compound; space group; system; theory; remark; surface energy [J/m2]
rhombohedral Al2CS; No. 166; (11-20) slab, d_slab = 8.0 Å; GGA-PBEsol; doubtful: it includes the strain energy of another functional's geometry; 1.7
trigonal ordered Mg0.5Cd0.5Se; No. 156; (11-20) slab, d_slab = 10.7 Å; DFT-LDA; doubtful: it includes the strain energy of another functional's geometry; 0.5
Sc3InN4; R-3m; (11-20) surface, 6.5 Å film; GGA-PBE; -; 2.1
LiBeAs; P4/nmm; (100) surface, 5.6 Å film; DFT-LDA; doubtful: it includes the strain energy of another functional's geometry; 0.8
rhombohedral Li4Mg2AuGa; No. 160; (11-20) slab, d_slab = 4.6 Å; SevenNet-l3i5 (machine-learned potential); -; 0.5
orthorhombic PtNi2Al3; No. 65; (100) slab, d_slab = 8.3 Å; LDA (VWN); doubtful: it includes the strain energy of another functional's geometry; 1.7
rhombohedral Ti2N (dititanium nitride); No. 166; (11-20) slab, d_slab = 4.5 Å; GGA-PBEsol; -; 2.9
orthorhombic Ru3Pt; No. 44; (100) slab, d_slab = 4.1 Å; r2SCAN meta-GGA; doubtful: it includes the strain energy of another functional's geometry; 2.8